ZrHf2Ca3Sb6 (Cm) was studied in PET-MAD-S 1.6 (machine-learned potential), where its formation energy equals -0.89 eV per atom. Within PBEsol+DMFT, fluorite-type CoSi2 (Fm-3m) (+4.5% shear strain between [110] and [001]) is found to have a largest lasting moment of a d shell in the paramagnet of 0.052 μB, a largest instantaneous moment of a d shell of 1.272 μB and a mass enhancement of the quasiparticles of 1.105.